First-principles data

Compound; Space group; System; Theory; Remark; Defect formation energy [eV]
Ga2NAs; P3m1, no. 156; neutral Ga-on-As antisite defect, 36-atom supercell, referenced to the pure elements; MACE-MPA-0 (machine-learned potential); -; 0.79
CdZnO2; Pmn21; neutral O interstitial, 32-atom cell, from the pure elements; DFT (PBEsol); -; 1.34
MoTe2; -; neutral Mo vacancy in a sheet, 36-atom cell, Te-rich; PET-MAD-S 1.6 (machine-learned potential); -; 1.62
Sn2SeTe; R-3m; neutral Sn interstitial, 28-atom cell, from the pure elements; r2SCAN meta-GGA; doubtful: it includes the strain energy of another functional's geometry; 3.01
Li3BaGaTe4; P-43m, no. 215; neutral Te vacancy, 36-atom supercell, referenced to the pure elements; revPBE+D3(BJ); doubtful: it includes the strain energy of another functional's geometry; 0.51
hexagonal GST-147; P-3m1, no. 164; neutral interstitial Te, 36-atom supercell, referenced to the pure elements; MACE-MPA-0 (machine-learned potential); -; 1.27
AlCu2InO4; P-3m1, no. 164; neutral O vacancy (next to 3 Al and 1 Cu), 32-atom supercell, referenced to the pure elements; r2SCAN meta-GGA; doubtful: it includes the strain energy of another functional's geometry; 5.77
GeSi2O6; C2, no. 5; neutral Ge-on-Si antisite defect, 36-atom supercell, referenced to the pure elements; SevenNet-0 (machine-learned potential); -; 3.56
zinc-blende SiGe; F-43m; neutral H interstitial, 54-atom cell, Ge-rich; MACE-MPA-0 (machine-learned potential); -; 0.95
CdZn2Se3; P6_3mc, no. 186; neutral Cd vacancy, 48-atom supercell, referenced to the pure elements; vdW-DF-cx; doubtful: it includes the strain energy of another functional's geometry; 2.52
ReSTe; I-4m2, no. 119; neutral Re vacancy, 24-atom supercell, referenced to the pure elements; PET-OMat-S (machine-learned potential); -; 2.48
YScInN3; Imm2, no. 44; neutral H interstitial, 30-atom supercell, referenced to the pure elements; SCAN; doubtful: it includes the strain energy of another functional's geometry; 1.63
C11b NbSi2; I4/mmm; neutral Si-on-Nb antisite, 27-atom cell, Si-rich; PW91; doubtful: it includes the strain energy of another functional's geometry; 2.26
TaNbRu6; P4/mmm; neutral Ru-on-Ta antisite, 32-atom cell, from the pure elements; BLYP; doubtful: it includes the strain energy of another functional's geometry; 0.73
Cd6ZnS7; P1, no. 1; neutral interstitial S, 28-atom supercell, referenced to the pure elements; PBE+D3(BJ); doubtful: it includes the strain energy of another functional's geometry; 1.41
GaAlPSb; Cm, no. 8; neutral P-on-Sb antisite defect, -1.5% biaxial epitaxial strain on (10-10) (ordered-phase indexing), 36-atom simulation cell, elemental phases as reference; SevenNet-l3i5+D3(BJ) (machine-learned potential); -; -0.85